First-principles data

formula & symmetry & method & result & expt. \\
\hline
rhombohedral B$_{16}$Hg$_2$V$_9$ & #166 & r²SCAN & volumetric mass density 7.10 g cm⁻³; formation energy with respect to competing phases 61 meV/atom; atomization energy per atom 5.94 eV/atom; Fermi-level density of states 0.44 per eV per atom & - \\
tetragonal Fe$_4$P$_2$Zr & #136 & r²SCAN & volumetric mass density 6.98 g cm⁻³; atomization energy per atom 5.07 eV/atom; Fermi-level density of states 0.55 per eV per atom & - \\
Heusler MnPd$_2$Sn & - & r²SCAN & volumetric mass density 9.84 g cm⁻³; formation energy with respect to competing phases -5 meV/atom; atomization energy per atom 4.20 eV/atom; Fermi-level density of states 0.38 per eV per atom & - \\
tetragonal Rh$_3$Sc$_4$Sn & #123 & r²SCAN & volumetric mass density 6.99 g cm⁻³; formation energy with respect to competing phases 96 meV/atom; atomization energy per atom 5.35 eV/atom; Fermi-level density of states 0.45 per eV per atom & - \\
tetragonal Ba$_3$Cu$_2$Ge$_2$O$_3$ & #139 & r²SCAN+rVV10 & volumetric mass density 6.45 g cm⁻³; formation energy with respect to competing phases 61 meV/atom; atomization energy per atom 4.84 eV/atom; Fermi-level density of states 0.15 per eV per atom & - \\
hexagonal AsCoRu & #189 & r²SCAN & volumetric mass density 10.05 g cm⁻³; formation energy with respect to competing phases 153 meV/atom; atomization energy per atom 4.70 eV/atom; Fermi-level density of states 0.51 per eV per atom & - \\
marcasite sodium superoxide & - & r²SCAN+rVV10 & volumetric mass density 2.37 g cm⁻³; formation energy with respect to competing phases -30 meV/atom; atomization energy per atom 3.17 eV/atom & density 2.25 g/cm³ (marcasite type (III), below -77 C) \\
Pr2Si2C9 & P6/mmm & r²SCAN+rVV10 & volumetric mass density 4.46 g cm⁻³; formation energy with respect to competing phases 29 meV/atom; Fermi-level density of states 0.29 per eV per atom & - \\